Computed values

Q: What does PBEsol give for In4Al2NAs5 (space group P3m1) (remark: without LO-TO splitting)?
A: The highest optical phonon frequency at Γ is 686 cm^-1.

Task: estimate the MACE-MPA-0 (machine-learned potential) result for La2RhGa4Ge2 (space group I4/mmm) (remark: without LO-TO splitting).
Answer: highest optical phonon frequency at Γ 218 cm^-1

Task: estimate the EAM (force field) result for FePdNi6 (space group P-6m2) (remark: without LO-TO splitting).
Answer: highest optical phonon frequency at Γ 290 cm^-1

Q: What does PBEsol give for CaGdSeS (space group P4mm) (remark: not the ground state; without LO-TO splitting)?
A: The highest optical phonon frequency at Γ is 279 cm^-1.

Q: What does PET-OMAD-S (machine-learned potential) give for CoReSe4 (space group Cmmm) (remark: without LO-TO splitting)?
A: The highest optical phonon frequency at Γ is 280 cm^-1.

Task: estimate the PBEsol result for Y3O2 (space group R-3m) (remark: without LO-TO splitting).
Answer: highest optical phonon frequency at Γ 351 cm^-1

Task: estimate the r2SCAN result for Ga2PAs (space group Cm) ((010)-plane biaxial strain: +2%) (remark: without LO-TO splitting).
Answer: highest optical phonon frequency at Γ 351 cm^-1

Q: What does EAM (force field) give for FeAu5 (space group C2/m) (remark: without LO-TO splitting)?
A: The highest optical phonon frequency at Γ is 181 cm^-1.

Q: What does PET-OMat-S+D3(BJ) (machine-learned potential) give for C16H22O8 (space group P-1) (remark: without LO-TO splitting)?
A: The highest optical phonon frequency at Γ is 3088 cm^-1.

Task: estimate the PBEsol result for Ti3Te2Se (space group R32) (remark: without LO-TO splitting).
Answer: highest optical phonon frequency at Γ 294 cm^-1

Task: estimate the PBEsol result for Na3LiS4 (space group Amm2) (remark: without LO-TO splitting).
Answer: highest optical phonon frequency at Γ 476 cm^-1

Task: estimate the PET-OMat-S (machine-learned potential) result for Cr2Cu5Ni (space group I4/mmm) (remark: without LO-TO splitting).
Answer: highest optical phonon frequency at Γ 276 cm^-1